Calculated properties

Rb2MgHfO2F4 (space group P4/mmm, no. 123) was studied in r²SCAN, where its ΔHf equals -3.4 eV per atom.

Within r2SCAN+rVV10, Rb3Mg3CH3Br8 (space group Pnma, no. 62) is found to have an average volume per atom of 25 Å^3/atom.